According to r2SCAN+rVV10//rev-vdW-DF2, Hhfac adsorbed on Al/Cu-terminated θ-CuAl2(101) (Hhfac: hexafluoroacetylacetone (enol)) (remark: the same calculation in rev-vdW-DF2 missed its lab check on binding energies) has a harmonic ΔG_ads at 200 °C, 10 Pa of -0.88 eV, a harmonic ΔG_ads at 300 °C, 10 Pa of -0.59 eV and a harmonic ΔG_ads at 400 °C, 10 Pa of -0.30 eV.
According to HSE06, an O atom (bonded to 2 Si at 1.62 Å with an angle of 148°; 3.3 Å from the defect's centre; 2.5 Å into the amorphous SiO2 from the Si0.75Ge0.25/SiO2 interface at the channel's upper face) at a Si dangling bond (backed by one Ge, one O and one Si) with added NH2 (charge 0; 0.3 Å into the amorphous SiO2 from the Si0.75Ge0.25/SiO2 interface at the channel's upper face) in a stack of HfO2/SiO2 on Si0.75Ge0.25(001) pseudomorphically strained to Si (remark: one small model of the interface; the alloy is an ordered stand-in) has a q_O (IAO, ground state) of -0.93 e.
At the r2SCAN-D4/SMD//B3LYP-D4 level, the aqueous cleavage of the Si-C bond of Si(OH)2-CH2 in the ring Si(OH)2CH2(SiH2CH2) (a cluster model of SiC or SiCO) by acid hydrolysis with H3O⁺ (3 further explicit waters, etchant at 1 mol/L, an alternative to the lowest path found, dissociative path) (remark: this method missed its lab check; rough, as a constrained structure stands in for a saddle; probably too high, as the hydronium must stay beside the bond) shows a Gibbs energy of activation at 25 °C taken as the largest increase from the reactants or any preceding minimum of 98.0 kJ/mol.
At the r2SCAN ΔSCF on r2SCAN+rVV10 geometries level, a Cl atom (bonded to Hf, and to Mo of the surface) of intact adsorbed HfCp2Cl2 on Mo(110), with half a layer of O in threefold hollows (2×1) (coverage 0.89 per nm²) (remark: its lab check passed, but had no case like this) shows a Cl 2p3/2 binding energy (referenced to the Fermi level, calibrated to one measured line) of 198.80 eV.